First-principles data

- BaZrCo2 [P4/mmm]: HSE12s (remark: doubtful; without LO-TO splitting) ω_max(Γ) 188 1/cm
- AgZn2AlS4 [I-42m], keeping the NaZn2AlS4 lattice: r2SCAN meta-GGA (remark: without LO-TO splitting) ω_max(Γ) 424 1/cm